Calculations on La1 Mg2 O6 Ta1 (space group C2/m) with PBEsol yield a bulk modulus of 134 GPa. With AM05, we obtain for Ni1 P1 Rh1 (space group P-62m) a computed band gap of 0.00 eV. Calculations on Rb3K3Hg3Te2Se (space group Imm2) with r2SCAN (remark: without LO-TO splitting) yield a highest zone-center phonon frequency of 112 cm⁻¹. With PET-OMat-S (machine-learned potential), we obtain for Al1 Cu3 (space group Imm2) a lowest optical phonon at the zone centre (negative if imaginary) of 103.8 cm⁻¹.